Calculated properties

1. a Ga dangling bond (backed by three N) near the interface of Si3N4 on the polar faces of GaN, 0.6 Å into the GaN from interface 1, the Ga face, (0001), of GaN against Si3N4, Fermi level at the VBM of GaN, against H2 molecules: r2SCAN meta-GGA (remark: one site in one model; not checked against measurements) formation energy relative to the H-passivated site (q = +1) -0.85 eV, formation energy relative to the H-passivated site (q = 0) 1.03 eV, formation energy relative to the H-passivated site (q = -1) 3.52 eV
2. SiH3OC(CH3)(CHC(CH3)(O))(ads) on Mo(110): rev-vdW-DF2 (remark: this method missed its lab check; a lower, chelated state may have been missed; some starts fell apart, so it may be short-lived) adsorption energy (negative values indicate binding) -4.38 eV, formation energy with CH4(g), H2O(g), SiH4(g) and H2(g) as reference species 0.76 eV
3. clean AlN(10-10), band of the N-H stretch of weakly hydrogen-bonded NH2 bonded to Al and N (one mode per cell) at the reacting site after the step N2H4(g) → N2H3* + H* (at two bonded surface atoms (bare Al and bare N)), 1.2 nm² cell: DFT (PBEsol) (remark: the product may have lower forms) avg. bond length (stretching bonds) 1.052 angstrom
4. unmodified silver (111), ordered monolayer of the thiol C6H5F9S (R-SH → RS* + ½ H2, R = 1H,1H,2H,2H-perfluorohexyl), 1-molecule cell, 2.32 molecules/nm²: rev-vdW-DF2 (remark: not checked against measurements) φ (uncoated substrate) 4.78 eV